formula & space group & system & theory & theoretical width of the largest electronic gap close to E$_{F}$ [eV] & theoretical occupied-unoccupied gap [eV] \\
\hline
ordered Ge$_{0.5}$Si$_{0.5}$O$_{2}$ & P2$_{1}$ & - & HSE06@PBE & 6.084 & 6.084 \\
InGaSe2 & P63mc & under -1.5% of biaxial strain in the (0001) plane & HSE06+D3(BJ) & 1.545 & 1.545 \\